First-principles data

## the gas-phase reaction Y(EtCp)3 + H2O → Y(EtCp)2(OH) + EtCpH
transition-state theory on r²SCAN-D4//PBE0-D3(BJ) results
remark: not checked against measurements; the saddle lies below the separated products; the barrier from the reactants' complex may be much higher
log10(k$_{obs}$/s⁻¹) under pseudo-first-order conditions, 100 Pa co-reactant, 200 °C: 3.3
log10(k$_{obs}$/s⁻¹) under pseudo-first-order conditions, 100 Pa co-reactant, 300 °C: 3.1
log10(k$_{obs}$/s⁻¹) under pseudo-first-order conditions, 100 Pa co-reactant, 400 °C: 2.9

## the gas-phase reaction Si5H12 + HF → Si(SiH3)3F + SiH4
transition-state theory on CCSD(T)//PBE0-D3(BJ) results
remark: not checked against measurements; the barrier from the reactants' complex may be much higher
log10(k$_{obs}$/s⁻¹) under pseudo-first-order conditions, 100 Pa co-reactant, 200 °C: -16.3
log10(k$_{obs}$/s⁻¹) under pseudo-first-order conditions, 100 Pa co-reactant, 300 °C: -12.7
log10(k$_{obs}$/s⁻¹) under pseudo-first-order conditions, 100 Pa co-reactant, 400 °C: -10.1